Calculations on a neutral vacant nickel site in ScNi2Zn (P4/mmm) (32-atom host supercell, chemical potentials taken from the elemental phases) with MACE-MPA-0 (machine-learned potential) yield an E_form of 1.03 eV. Calculations on the (010) face of Hf2IrPd (Cmcm) (9.6 Å thick film) with r2SCAN yield a work function Φ of 3.76 eV. Calculations on AlGa3Sb4O16 (C2) with PBEsol yield a GaSbO4–AlSbO4 mixing energy (Pnc2 endmembers as reference) of 1.138 meV atom⁻¹. Calculations on neutral gallium on the tellurium site in Ga2STe2 (Imm2) (35-atom host supercell) with HSE06 yield a calculated largest gap near EF of 1.515 eV and a calculated E_gap (HOMO-LUMO) of 0.000 eV. With PBEsol, we obtain for the (10-11) face of ZnBi2O6 (P-31m) (9.7 Å thick film) an ionization potential (IP) of 7.32 eV. Calculations on the (100) surface of BaScSn (P4/nmm) (9.9 Å film) with PBEsol yield a DOS within ~0.2 eV of EF of 1.454 states/eV per atom. Calculations on Mo substituting for Mn in MnFe2Cd (P4/mmm) (1 in 8) with r2SCAN yield a DOS within ~0.4 eV of EF of 0.752 states/eV per atom, an electron spin polarization in an energy window around EF of -56.72 %, a net spin magnetization integrated over the cell of 71.74 Bohr magnetons and a maximum site-projected spin moment of 3.841 Bohr magnetons. With HSE06, we obtain for NbSn2 (I4/mcm) a B0 of 109 GPa. With HSE06, we obtain for the (110) face of Hf2Zr2VN5 (C2/m) (11.9 Å thick film) a calculated E_gap of 0.00 eV. With PBEsol, we obtain for a neutral vacant strontium site in SrRh2Sn2 (P4/nmm) (30-atom host supercell, chemical potentials taken from the elemental phases) an E_form of 3.52 eV. With mBEEF, we obtain for the (100) face of La4SSe5 (Immm) (8.6 Å thick film) an electron affinity (EA) of 3.56 eV. Calculations on Sr2RuCuZn6 (C2/m) with LDA yield a DOS within ~0.4 eV of EF of 0.475 states/eV per atom. With r²SCAN+D3(BJ)-ATM, we obtain for the (110) surface of Ta3Nb5 (P4/mmm) (6.9 Å film) (remark: doubtful) a DOS within ~0.2 eV of EF of 1.132 states/eV per atom. With HSE06+D3(BJ), we obtain for a neutral vacant oxygen site (site 2 of 2) in As2OS2 (P1) (30-atom host supercell, chemical potentials taken from the elemental phases) (remark: doubtful: it includes the strain energy of another functional's geometry) an E_form of 2.69 eV. Calculations on full-Heusler Sr2AuBi with HSE06 yield a cell length a of 7.989 angstrom, a volumetric mass density of 7.571 g/cc, an average nearest-neighbor distance of 3.459 angstrom and a smallest interatomic separation of 3.459 angstrom. With HSEsol, we obtain for the (100) surface of InAl4PSb4 (I-4) (14.4 Å film) an ionization potential (IP) of 5.30 eV. Calculations on the (10-10) face of HfZr2 (P6/mmm) (8.6 Å thick film) with LDA (VWN) (remark: doubtful: it includes the strain energy of another functional's geometry) yield an E_surf of 2.24 J/m². Calculations on Sc2Cu2Bi (P4/mbm) with LDA (remark: doubtful: it includes the strain energy of another functional's geometry) yield an enthalpy of formation of -0.34 eV atom⁻¹. With MACE-MPA-0+D3(BJ) (machine-learned potential), we obtain for Y2TaNbN4O2 (C2) a B0 of 192 GPa. Calculations on the (100) face of Cu2CdSiS4 (I-42m) (5.4 Å thick film) with HSE06 yield an E_surf of 0.74 J/m². With HSE06, we obtain for a substitutional sulfur impurity at the carbon site (next to 4 Mo and 2 W) in WMoC2 (Imm2) (1/16 substitution) a substitution energy of 0.33 eV. With vdW-DF-cx, we obtain for the (010) surface of BaI2O6 (C2/c) (7.9 Å film) an ionization potential (IP) of 6.37 eV. Calculations on a substitutional hafnium impurity at the titanium site (12-fold site) in Ti6MnP2 (P31m) (1/18 substitution) with HSEsol (remark: doubtful: the cell isn't fully relaxed) yield a DOS within ~0.4 eV of EF of 0.433 states/eV per atom. Calculations on the (11-20) face of LaPt4CuGa2 (R-3m) (10.6 Å thick film) with rev-vdW-DF2 yield a DOS within ~0.2 eV of EF of 0.429 states/eV per atom. Calculations on Cr3Rh4 (I4/mmm) with mBEEF yield a DOS within ~0.2 eV of EF of 0.907 states/eV per atom. Calculations on the (100) surface of WCo2Pt (I-4m2) (7.3 Å film) with r2SCAN yield an average nearest-neighbor distance of 2.564 angstrom, a film thickness (nucleus to nucleus) of 5.719 angstrom and a smallest interatomic separation of 2.526 angstrom. With LDA, we obtain for a neutral C vacancy in Y2PtNiC (P4/mmm) (30-atom cell, from the pure elements) (remark: doubtful: it includes the strain energy of another functional's geometry) an E_form of 1.01 eV. With r2SCAN, we obtain for Hf5Co4Zn (P4/mmm) (remark: doubtful) a GH of 78.60 GPa, a Hill Young's modulus EH of 199.6 GPa, a C11 of 247.0 GPa, a C12 of 90.63 GPa, a C13 of 100.2 GPa and a C33 of 224.4 GPa. With r²SCAN+D3(BJ), we obtain for the (010) face of Cd4ZnS4Se (Imm2) (6.1 Å thick film) a calculated minimum direct band gap of 1.907 eV. With PET-OMat-S (machine-learned potential), we obtain for CsY2Br7 (Cmmm) a GH of 12.10 GPa, a Hill Young's modulus EH of 31.23 GPa, a Poisson's ratio (Hill) of 0.291, a vL (polycrystal) of 3.248 km/s, a shear sound speed (polycrystalline) of 1.764 km/s and a ΘD (elastic) of 175.6 K. Calculations on neutral interstitial nitrogen in Nb2SSe3 (P-6m2) (36-atom host supercell, chemical potentials taken from the elemental phases) with LDA (remark: doubtful: it includes the strain energy of another functional's geometry) yield an E_form of 0.03 eV. Calculations on In2BiSe4 (Imma) with HSE06 yield a DOS within ~0.4 eV of EF of 0.227 states/eV per atom.